DFT-HSE06 predicts that O interstitial in amorphous InGaZnO4 (at a site where it rests at charge 0 as a peroxide ion, with O bonded to Ga at 1.98 Å, Zn at 2.23 Å, In at 2.25 Å, and O bonded to Ga at 1.97 Å, Zn at 2.43 Å) (remark: a learned potential made the glass; not checked against measurements, and a related check on crystals missed; a single hole may be bound too weakly; one site in one model) has a transition level ε(0/−1) measured down from the CBM of 1.23 eV, a transition level ε(−1/−2) measured down from the CBM of 1.47 eV, a transition level ε(0/−1) measured from the VBM of 1.26 eV and a transition level ε(−1/−2) measured from the VBM of 1.02 eV.